{"compound": "CsKBi2O6", "space_group": "Fm-3m", "method": "MACE-MPA-0 (machine-learned potential)", "Debye temperature (elastic) [K]": 331.8}
{"compound": "Tl2VCS(11-20) surface", "space_group": "P-6m2, no. 187", "system": "3.5 Å film", "method": "r²SCAN", "magnetic moment per atom [μB per atom]": 0.2}